formula, case, theory, remark, result
gaseous IrO2Cl2, name: dichlorodioxoiridium, binary-encounter-Bethe (BEB) theory on G0W0 levels//ωB97X-D3(BJ), not checked against measurements, peak total electron-impact ionization cross section 14.4 Å²; electron energy at the peak of the ionization cross section 82 eV
gaseous BCl2I, name: dichloroiodoborane, binary-encounter-Bethe (BEB) theory on G0W0 levels//ωB97X-D3(BJ), this method missed its lab check, peak total electron-impact ionization cross section 13.6 Å²
gaseous TiOI, name: iodooxotitanium, binary-encounter-Bethe (BEB) theory on G0W0 levels//ωB97X-D3(BJ), not checked against measurements, peak total electron-impact ionization cross section 11.2 Å²; electron energy at the peak of the ionization cross section 64 eV
gaseous Ti(NH2)4, name: tetraamidotitanium, binary-encounter-Bethe (BEB) theory on G0W0 levels//ωB97X-D3(BJ), not checked against measurements, peak total electron-impact ionization cross section 16.3 Å²; electron energy at the peak of the ionization cross section 76 eV